DFT results

compound, symmetry, system, method, remark, result
cubic AlMo3, "Pm-3n, cubic", "Be diffusion via vacancies, starting from Be on Mo's site and a vacancy of Mo, whose lowest pair has Be moved to Al's site", RPBE on r²SCAN geometries, the same calculation in r2SCAN missed its lab check; an upper bound, activation energy of diffusion at a fixed vacancy concentration 1.91 eV
"hydroxylated monoclinic HfO2(001), with 7.6 bridging OH per nm²", -, "O atom (bonded to H and C, and to Hf of the surface; donating an H bond to O) of intact adsorbed iPrOH, coverage 0.95 per nm²", HSE06 ΔSCF on r²SCAN+rVV10 geometries, "its lab check passed, but had no case like this", "core-level O 1s binding energy (from the vacuum level of the adsorbate-free surface, calibrated to one measured line) 538.37 eV; core-level O 1s binding-energy shift (relative to the substrate's own line) 3.06 eV"
O3 adsorbed on Ru(0001) precovered with 5.9 Cl per nm², -, 1.02 nm² cell, RPBE//rev-vdW-DF2, the same calculation in rev-vdW-DF2 missed its lab check on clean surfaces; an adsorbed state may be short-lived; it may split as it lands, adsorption energy (negative if bound) -1.86 eV
TiSi, Pnma, "La migration by the vacancy mechanism, on Si's site, paired with a vacancy of Si, axes b < c < a", optB86b-vdW on r²SCAN geometries, not checked against measurements; activation energies built on it missed their lab check, migration barrier (along [010]) 2.97 eV; upper bound on the migration barrier (within the (100) plane) 4.51 eV; upper bound on the migration barrier (in all three dimensions) 4.56 eV; top of the highest hop in which the guest moves (above the lowest guest-vacancy pair) 2.97 eV
amorphous phase of InGaZnO4 (3 K/ps quench), -, "Zn atom (bonded to 3 O and 1 H; to 4 O without the defect; 1.65 Å from the defect) at an O vacancy holding one H (charge -1; as H on metal; the missing O was bonded to 2 In and 1 Zn; nearest metals In at 1.8 Å, In at 1.9 Å, Zn at 2.2 Å, Ga at 3.3 Å and Zn at 3.5 Å)", LAK on r²SCAN geometries, "such values missed their lab check; a learned potential made the glass; it may ionize in a larger cell; metals trap two of the electrons, and in HSE06 such forms are almost never as stable as charge +1; the sign means little, as η is near 1", quadrupole coupling C_Q of ⁶⁷Zn -28.0 MHz
trigonal W2C, "P-31m, trigonal", "Pt diffusion via vacancies, on W's site, paired with a vacancy of W", optB86b-vdW on r²SCAN geometries, the same calculation in r2SCAN missed its lab check, activation energy of diffusion at a fixed vacancy concentration 2.54 eV
H3O⁺-promoted acid hydrolysis of the B–O bond of the B(OH)2–OSi(OH)3 cluster in water (model of borosilicate glass), -, "4 further explicit waters, etchant at 1 mol/L, associative path", LC-ωPBE-D3(BJ)/SMD//B3LYP-D4, "this method missed its lab check; the change with temperature is unreliable; probably too high, as the hydronium must stay beside the bond", "log10 of the Eyring rate per bond in s⁻¹ (80 °C, 1 mol/L of etchant) 1.4; log10 of the Eyring rate per bond in s⁻¹ (160 °C, 1 mol/L of etchant) 1.5"
clean Ti(0001) surface, -, "surface Ti atom (bonded to 2 H and 9 Ti, and to Si of the adsorbate; 0.2 Å above the adsorbate-free surface's top heavy atom) beside the adsorbed product of the step SiH4 → SiH3* + H*, coverage 0.84 per nm²", r²SCAN on r²SCAN+rVV10 geometries, the product may have lower forms, "Bader charge of Ti (ground state) 0.75 e; Bader charge of Ti (with the core hole, counting its charge) 0.14 e"